Calculated properties

1. Co3Ni12Al (space group P4/mmm): r²SCAN field gradient Vzz (Al) -0.11 ×10²¹ V/m², field gradient's asymmetry (Al) 0.00, quadrupole coupling size (Al) 0.381 MHz, highest NQR line (Al) 0.114 MHz
2. C12H9Br2O4P (space group Pc): r²SCAN+rVV10 electron mass (at 4° from c) 6.0 m_e, electron mass (along b) 6.2 m_e, electron mass (at 4° from the normal to the bc plane) 21 m_e
3. Ti2MnB2 (space group P4/mbm): r²SCAN resistivity times mean free path along worst axis 33.1 ×10⁻¹⁶ Ω m²
4. ScZrAu2 (space group Pm): r²SCAN states at Fermi level with spin-orbit coupling 0.62 per eV per atom